| formula | symmetry | case | functional | remark | result |
|---|---|---|---|---|---|
| LaPt4Zn2Al | R-3m | neutral Pt vacancy (4-fold site), 32-atom cell, from the pure elements | HSE06 | doubtful: it includes the strain energy of another functional's geometry | formation energy 1.22 eV |
| MoSe2TaTe2 | P3m1 | Br replacing Te (site 1 of 4), site fraction 1/12 | HSE06 | doubtful: it includes the strain energy of another functional's geometry | substitution energy 0.69 eV |
| V2CrGaO6 | R3 | - | r2SCAN | - | largest atomic spin magnetic moment 2.441 μ_B |
| ScInN2 | Pm | Si substituting for In (site 1 of 3), 1 in 6 | PET-OMat-S (machine-learned potential) | - | substitution energy -0.64 eV |
| Pd2AuSnSb | P3m1 | Al substituting for Sn, 1 in 6 | mBEEF | doubtful: it includes the strain energy of another functional's geometry | substitution energy -0.99 eV |
| tantalum ditelluride | P-6m2 | nanosheet, layer count 1 | HSE06+D3(BJ) | - | workfunction 5.04 eV |
| PtS2Se4Ta2 | C2/m | - | LDA | - | DOS within ~0.2 eV of E_F 0.170 states/eV per atom |
| BiCuO2 (010) | C2/m | 5.4 Å slab | HSE06 | - | EA 3.02 eV |
| α-nickel molybdate | - | Pt replacing Ni (site 2 of 2), site fraction 1/4 | PBEsol+SOC | - | computed electronic gap between occupied and empty levels 0.247 eV |
| Ca2PdPt (110) | Fm-3m | 7.3 Å slab | HSE06 | - | workfunction 3.29 eV |
| CrMo | - | (010) thin film, approx. thickness: 11 Å, orientation: {110} (parent cubic basis), substitution: Ta for outermost Cr | PBEsol | - | mean nearest-neighbor separation 2.571 Å; distance between the outermost atomic planes 8.731 Å; substituent–host NN distance in the slab 2.571 Å |
| CoSbS3 | C2/m | sheet, 1 layer | HSE06 | - | E_vac − E_VBM 5.32 eV |